Simulation summary

[AM05] face-centered cubic Zr: D(E) averaged from about 0.2 eV below to about 0.2 eV above EF = 1.433 states/eV per atom, average vF = 5.050 10⁵ m/s, orientationally averaged unscreened plasma frequency = 6.841 eV, (ρλ)_avg over directions = 5.722 10⁻¹⁶ Ω m²
[revTPSS] Ba [No. 229]: D(E) averaged from about 0.2 eV below to about 0.2 eV above EF = 1.341 states/eV per atom
[optB88-vdW] NiPtCu2 [No. 139] (remark: doubtful): D(E) averaged from about 0.2 eV below to about 0.2 eV above EF = 1.052 states/eV per atom
[PW91] B2 NiAl: D(E) averaged from about 0.2 eV below to about 0.2 eV above EF = 0.412 states/eV per atom, average vF = 7.250 10⁵ m/s